HSE06 predicts that V_O with 2 added H near the a-HfO2/a-InGa3Zn2O8 interface (5.8 angstroms inside the HfO2 (amorphous) from interface 1) (remark: one site in one model; one charge is only metastable; the passivant doesn't stay bonded at the defect; this method missed its lab check) has a (+4/+3) charge transition level above the VBM of amorphous InGa3Zn2O8 of 4.83 eV and a (+4/+2) charge transition level above the VBM of amorphous InGa3Zn2O8 of 3.18 eV. HSE06 gives V_O with added H near the a-Al2O3/a-InGa3Zn2O8 interface (0.3 angstroms inside the InGa3Zn2O8 (amorphous) from interface 1) (remark: one site in one model; a metastable level; the glass itself may hold the carrier; the passivant doesn't stay bonded at the defect; its depth differs with its charge; this method missed its lab check) a (+2/+1) charge transition level above the VBM of amorphous InGa3Zn2O8 of 0.89 eV.